First-principles data

TaNb4 (I4/m), (001) surface, 4.9 Å film by HSE06 → calculated band gap 0.00 eV
orthorhombic La₂Rh₂Pd (No. 71) by PBEsol → formation energy -0.68 eV per atom
(100) tetragonal Cu₂InAlS₄ surface (No. 121), 10.8 Å thick film by WC (remark: doubtful: it includes the strain energy of another functional's geometry) → surface energy γ 0.93 J m-2
(110) tetragonal MgZnTe₂ surface (No. 122), 6.7 Å thick film by r²SCAN+rVV10 → IP 5.71 eV
monoclinic GaAlSe₃ (No. 12), freestanding sheet, 1-layer-thick film by vdW-DF-C09 (remark: doubtful: it includes the strain energy of another functional's geometry) → formation energy -0.59 eV per atom
monoclinic ZnSnSi₂O₇ (No. 15), neutral Snᵢ, vs. pure elements, 44 atoms/cell by PET-OMat-S (machine-learned potential) → formation energy 3.96 eV
1T-HfTe₂ (No. 164), I_{Te}, substitution level 1/18 by optB88-vdW → density of electronic states g(E) within roughly 0.4 eV on either side of the Fermi level 0.305 states/eV per atom
Pd2TeSe6 (P-31m), (11-20) surface, 6.7 Å film by HSE06 → calculated smallest direct gap 1.218 eV
InSnI3 (C2/m), (110) surface, 8.6 Å film by SOGGA → electron affinity 3.48 eV
orthorhombic MoIr₂Co (No. 38), Pt_{Ir} (site 2 of 3), substitution level 1/16 by LDA → density of electronic states g(E) within roughly 0.4 eV on either side of the Fermi level 0.853 states/eV per atom, near-EF spin polarization 1.52 %, net μ_spin per cell 3.14 μ_B, largest atomic spin magnetic moment 0.443 μ_B
(11-20) rhombohedral RbBrF₆ surface (No. 166), 7.8 Å thick film by PBEsol → surface energy γ 0.05 J m-2
ThIrBi, (110) film, about 7 Å thick by r2SCAN → work function φ 3.56 eV